Computed values

Within EV93, a thin (001)-oriented layer of MnBiSe2Br (~13 Å thick) (remark: not the ground state) is found to have a net spin moment of 1.00 μB per atom. Within r2SCAN meta-GGA, intermetallic MnPt4CoNi3 in Imm2 is found to have a net spin moment of 1.00 μB per atom. barium nickel fluoride (Ba2NiF6) in P-3m1 was studied in GGA-PBEsol, where its net spin moment equals 0.22 μB per atom. A thin (001)-oriented layer of zirconium manganese germanide (ZrMnGe) (thickness: approx. 14 Å, indexing: ordered cell) was studied in SOGGA, where its net spin moment equals 0.41 μB per atom. Within SOGGA, intermetallic Mn4Al3Zn in I4/mmm is found to have a net spin moment of 1.28 μB per atom. the intermetallic Pt7Ni4(100) surface in P-1 (13.6 Å thick) was studied in BEEF-vdW, where its net spin moment equals 0.48 μB per atom. the intermetallic FeCo2Pt(100) surface in I-4m2 (5.4 Å thick) was studied in r2SCAN meta-GGA, where its net spin moment equals 1.88 μB per atom. intermetallic Zr6FeNi in Fmmm was studied in r2SCAN meta-GGA, where its net spin moment equals 0.16 μB per atom. ZrTaCo3Ni in R3m was studied in PBEsol+SOC, where its net spin moment equals 0.05 μB per atom. Within GGA-PBEsol, a thin (001)-oriented layer of terbium scandium germanide (TbScGe) (~8 Å thick) is found to have a net spin moment of 1.88 μB per atom. the intermetallic Hf2Fe3Sn(10-10) surface in P63/mmc (8.8 Å thick) was studied in r2SCAN+SOC, where its net spin moment equals 0.91 μB per atom. MnCo2NiPt4 in Fmm2 was studied in r2SCAN meta-GGA, where its net spin moment equals 1.30 μB per atom. Within HSE03, a sheet of MgNi3F8 in R-3m (2 layers) is found to have a net spin moment of 0.50 μB per atom. The (100) surface of MnCu4S5 in I-4 (16.2 Å film) was studied in vdW-DF2, where its net spin moment equals 0.11 μB per atom. A thin (001)-oriented layer of intermetallic Pd4Ni (approximately 9 Å thick, {100} in cubic notation, with platinum replacing the outermost palladium) was studied in SCAN+rVV10, where its net spin moment equals 0.48 μB per atom. intermetallic Fe2PtPdNi2 in P4/mmm was studied in HSE12s (remark: doubtful: the run may have ended in a false, metastable or unconverged electronic or spin state), where its net spin moment equals 1.53 μB per atom.